First-principles data

With GGA-PBEsol, we obtain for the (100) face of intermetallic Au6AgIn2 [#136] (13.3 Å thick layer) a mean distance to the nearest neighbour of 2.834 Å, a distance between the film's outermost nuclei of 12.05 Å and a shortest distance between two atoms of 2.765 Å.
With HSE06 hybrid DFT, we obtain for the (110) surface of In2AlAs3 [Cmc21] (12.4 Å film) a mean distance to the nearest neighbour of 2.504 Å, a distance between the film's outermost nuclei of 11.95 Å and a shortest distance between two atoms of 2.405 Å.
Calculations on the (010) face of intermetallic La2RhGa [#11] (3.9 Å thick layer) with r2SCAN meta-GGA yield a mean distance to the nearest neighbour of 2.572 Å, a distance between the film's outermost nuclei of 2.049 Å and a shortest distance between two atoms of 2.532 Å.
Calculations on the (001) face of PoSe3 [#229] (17.6 Å thick layer) with r2SCAN meta-GGA (remark: doubtful: the k-mesh, or the interpolation on it, may be too coarse) yield a mean distance to the nearest neighbour of 2.866 Å, a distance between the film's outermost nuclei of 16.25 Å and a shortest distance between two atoms of 2.662 Å.
With GGA-PBEsol, we obtain for a (10-11) film of LaCu2P2 (about 12 Å thick (on the ordered crystal's own axes), with Hf for the outermost La) a mean distance to the nearest neighbour of 2.401 Å, a height between the outermost atoms of 8.952 Å and a distance from a replaced site to the nearest atom of the rest of the film of 2.542 Å.
With r2SCAN meta-GGA, we obtain for the (110) surface of Ir5Pt [P4/mmm] (7.7 Å film) a mean distance to the nearest neighbour of 2.641 Å, a distance between the film's outermost nuclei of 5.780 Å and a shortest distance between two atoms of 2.607 Å.
Calculations on a film with its surfaces parallel to the (010) planes of intermetallic MoRuNi (film thickness ~8 Å, plane indexed on the ordered lattice, Ir replacing the outermost Ni atoms) with GGA-PBEsol yield a mean distance to the nearest neighbour of 2.556 Å, a height between the outermost atoms of 6.379 Å and a distance from a replaced site to the nearest atom of the rest of the film of 2.552 Å.
With r2SCAN meta-GGA, we obtain for the (110) face of intermetallic TaPt [#123] (5.9 Å thick layer) a mean distance to the nearest neighbour of 2.762 Å, a distance between the film's outermost nuclei of 3.887 Å and a shortest distance between two atoms of 2.748 Å.
Calculations on a sheet of Hf2Zr3Se7Te3 [Cm] (2 layers) with r2SCAN+D3(BJ) yield a mean distance to the nearest neighbour of 2.712 Å, a height between the outermost atoms of 10.11 Å and a mean spacing of the layers of 6.441 Å.
Calculations on the (110) face of intermetallic RhPdZnGa [#99] (12.9 Å thick layer) with r2SCAN meta-GGA yield a mean distance to the nearest neighbour of 2.549 Å, a distance between the film's outermost nuclei of 11.10 Å and a shortest distance between two atoms of 2.448 Å.
With r2SCAN meta-GGA, we obtain for the (110) face of intermetallic Ta8Ir [#139] (20.5 Å thick layer) a mean distance to the nearest neighbour of 2.789 Å, a distance between the film's outermost nuclei of 18.22 Å and a shortest distance between two atoms of 2.702 Å.
Calculations on the (001) surface of Pd2InSb [P21/c] (6.1 Å film) with GGA-PBEsol yield a mean distance to the nearest neighbour of 2.618 Å, a distance between the film's outermost nuclei of 5.384 Å and a shortest distance between two atoms of 2.585 Å.
With HSE06 hybrid DFT, we obtain for the (010) surface of Li3SbO4 [P2/c] (12.2 Å film) a mean distance to the nearest neighbour of 1.960 Å, a distance between the film's outermost nuclei of 10.98 Å and a shortest distance between two atoms of 1.861 Å.
With r2SCAN meta-GGA, we obtain for the (010) surface of BaIn [Cmcm] (6.2 Å film) a mean distance to the nearest neighbour of 3.367 Å, a distance between the film's outermost nuclei of 4.636 Å and a shortest distance between two atoms of 3.203 Å.
With r2SCAN meta-GGA, we obtain for the (110) face of intermetallic ScRhCoIn [#216] (4.4 Å thick layer) a mean distance to the nearest neighbour of 2.481 Å, a distance between the film's outermost nuclei of 2.643 Å and a shortest distance between two atoms of 2.376 Å.
Calculations on the (11-20) face of Mn4AlC2As [#187] (7.3 Å thick layer) with GGA-PBEsol yield a mean distance to the nearest neighbour of 2.051 Å, a distance between the film's outermost nuclei of 6.675 Å and a shortest distance between two atoms of 1.840 Å.
With r2SCAN meta-GGA, we obtain for the (001) face of intermetallic CoCu2Al4 [#12] (8.0 Å thick layer) a mean distance to the nearest neighbour of 2.472 Å, a distance between the film's outermost nuclei of 6.558 Å and a shortest distance between two atoms of 2.427 Å.
With HSE06 hybrid DFT, we obtain for the (100) face of In2Ga2AlAs5 (indium gallium aluminum arsenide) [#119] (8.2 Å thick layer) a mean distance to the nearest neighbour of 2.486 Å, a distance between the film's outermost nuclei of 7.117 Å and a shortest distance between two atoms of 2.427 Å.
Calculations on the (10-10) face of intermetallic ZrCoZn [#189] (11.7 Å thick layer) with r2SCAN meta-GGA yield a mean distance to the nearest neighbour of 2.497 Å, a distance between the film's outermost nuclei of 10.18 Å and a shortest distance between two atoms of 2.416 Å.
With r2SCAN+D3(BJ), we obtain for a 2D sheet of BiIn2SbTe6 [#6] (1L nanosheet) a mean distance to the nearest neighbour of 2.966 Å, a height between the outermost atoms of 7.189 Å, a lattice constant a of 4.291 Å and a lattice constant b of 7.417 Å.
Calculations on the (110) face of intermetallic Ir2PtNiAl4 [#99] (8.3 Å thick layer) with r2SCAN meta-GGA yield a mean distance to the nearest neighbour of 2.510 Å, a distance between the film's outermost nuclei of 6.622 Å and a shortest distance between two atoms of 2.386 Å.
Calculations on the (11-20) face of intermetallic BaPdZnAl [#160] (8.7 Å thick layer) with r2SCAN meta-GGA yield a mean distance to the nearest neighbour of 2.706 Å, a distance between the film's outermost nuclei of 7.764 Å and a shortest distance between two atoms of 2.441 Å.
With GGA-PBEsol, we obtain for a (110) film of Rh5Ni (about 8 Å thick ({100} on the underlying cubic axes), with Pd for the outermost Ni) a mean distance to the nearest neighbour of 2.590 Å, a height between the outermost atoms of 5.870 Å and a distance from a replaced site to the nearest atom of the rest of the film of 2.623 Å.
With GGA-PBEsol, we obtain for the (110) face of intermetallic CrFe2Al [#123] (7.8 Å thick layer) (remark: doubtful) a mean distance to the nearest neighbour of 2.344 Å, a distance between the film's outermost nuclei of 6.340 Å and a shortest distance between two atoms of 2.244 Å.
With r2SCAN meta-GGA, we obtain for the (100) face of CaRuIrSi2 (calcium ruthenium iridium silicide) [#119] (6.2 Å thick layer) a mean distance to the nearest neighbour of 2.503 Å, a distance between the film's outermost nuclei of 4.301 Å and a shortest distance between two atoms of 2.325 Å.
With r2SCAN meta-GGA, we obtain for the (110) surface of FeZn2 [I4/mmm] (5.5 Å film) a mean distance to the nearest neighbour of 2.557 Å, a distance between the film's outermost nuclei of 3.760 Å and a shortest distance between two atoms of 2.470 Å.
Calculations on the (10-11) face of Y3Se2 (yttrium selenide) [#167] (11.3 Å thick layer) with r2SCAN meta-GGA yield a mean distance to the nearest neighbour of 2.785 Å, a distance between the film's outermost nuclei of 10.31 Å and a shortest distance between two atoms of 2.731 Å.
With HSE06+D3, we obtain for a sheet of LiZnCl3 [C2/m] (2 layers) a mean distance to the nearest neighbour of 2.305 Å, a height between the outermost atoms of 18.35 Å and a mean spacing of the layers of 10.08 Å.
With r2SCAN meta-GGA, we obtain for the (010) surface of Sr2Ir2CuSi3 [Amm2] (10.5 Å film) a mean distance to the nearest neighbour of 2.554 Å, a distance between the film's outermost nuclei of 9.154 Å and a shortest distance between two atoms of 2.329 Å.
Calculations on the (11-20) face of TaMoN2 (tantalum molybdenum nitride) [#164] (5.7 Å thick layer) with r2SCAN meta-GGA yield a mean distance to the nearest neighbour of 2.070 Å, a distance between the film's outermost nuclei of 4.075 Å and a shortest distance between two atoms of 2.027 Å.
Calculations on the (010) face of ordered AgCl0.5Br0.5 [#42] (11.8 Å thick layer) with HSE06 hybrid DFT yield a mean distance to the nearest neighbour of 2.598 Å, a distance between the film's outermost nuclei of 10.64 Å and a shortest distance between two atoms of 2.553 Å.
With HSE06 hybrid DFT, we obtain for the (001) face of AgNO3 [#18] (5.1 Å thick layer) a mean distance to the nearest neighbour of 1.476 Å, a distance between the film's outermost nuclei of 4.042 Å and a shortest distance between two atoms of 1.233 Å.